DFT results

Q: What does r2SCAN give for a neutral S-site vacancy (V_S) in AgYS2 in P-42_1m, tetragonal (32-atom simulation cell, with respect to the elemental phases)?
A: The energy of formation is 3.27 eV.

Task: estimate the PET-OMat-S (machine-learned potential) result for Sr2AsCl in R-3m.
Answer: formation energy -1.75 eV per atom

Q: What does r2SCAN give for Sn3V2Te10 in C2/m, monoclinic (remark: doubtful)?
A: The formation energy is -0.24 eV per atom.

Task: estimate the r2SCAN result for a neutral N-site vacancy (V_N) in AlB3N4 in P-43m, cubic (64-atom host supercell).
Answer: net spin magnetisation per cell 0.999 μB and largest local spin magnetic moment μ_spin 0.141 μB

Task: estimate the PBEsol+SOC result for Rh2MnTi in P4/mmm, tetragonal.
Answer: net spin moment 1.21 μB/atom

Task: estimate the r2SCAN+D3(BJ) result for InAgSbS4 in Imma, orthorhombic.
Answer: formation energy -0.48 eV per atom

Task: estimate the HSE06 result for substitutional Sn on the Ge site (Sn_Ge) (next to 5 Ge, 2 Nb and 3 Ti) in Nb2TiGe6 in C222, orthorhombic (on 1 of 24 sublattice sites).
Answer: average DOS within approximately ±0.4 eV of the Fermi level 0.258 states/eV per atom

Task: estimate the r2SCAN+rVV10 result for In2ZnAu7Sb2 in Fmmm, orthorhombic.
Answer: average DOS within approximately ±0.4 eV of the Fermi level 0.335 states/eV per atom

Q: What does optPBE-vdW give for the (100) surface of Ag2HgGeSe4 in I-42m (14.7 Å film)?
A: The VBM depth below vacuum is 5.99 eV.

Q: What does HSE06 give for a neutral Si-on-Sn antisite (site 1 of 3) in Sn3Si4Ge7 in Imm2 (28-atom cell)?
A: The calculated width of the largest electronic gap close to EF is 0.673 eV and the calculated energy gap between occupied and unoccupied states is 0.673 eV.

Q: What does PBEsol give for the (001) facet of Pt in Fm-3m, cubic (9.8 Å thick layer)?
A: The work function φ is 5.80 eV.
In the lab, Pt (Fm-3m) shows a work function of 5.4 eV (approximate).

Q: What does PBEsol give for MgSm2IrO6 in P21/c (remark: doubtful)?
A: The separation of the closest pair of atoms is 1.985 angstrom.

Task: estimate the v2-sregTM result for substitutional Nb on the Mo site (Nb_Mo) (site 1 of 4) in RuMo3N4 in P-6m2, hexagonal (16.7% Nb-doped) (remark: doubtful: a reported test of magnetic order or of stability may not show what is said of it).
Answer: average DOS within approximately ±0.4 eV of the Fermi level 0.513 states/eV per atom

Task: estimate the r2SCAN result for the (001) facet of CoNbGe in Pnma, orthorhombic (3.5 Å thick layer).
Answer: work function φ 4.09 eV

Task: estimate the HSE06 result for substitutional P on the S site (P_S) (next to 6 Sr) in CaSr3S4 in P4/mmm, tetragonal (on 1 of 16 sublattice sites) (remark: doubtful: the run may have ended in a false, metastable or unconverged electronic or spin state).
Answer: calculated width of the largest electronic gap close to EF 2.235 eV and calculated energy gap between occupied and unoccupied states 0.000 eV

Q: What does PBEsol give for a (110) surface slab of AuPt2Hf (thickness ~12 Å, Cu replacing the outermost Au atoms)?
A: The average distance from each atom to its closest neighbor is 2.703 angstrom, the distance between the outermost atomic planes is 9.605 angstrom and the distance from a substituted site to the nearest host atom in the film is 2.651 angstrom.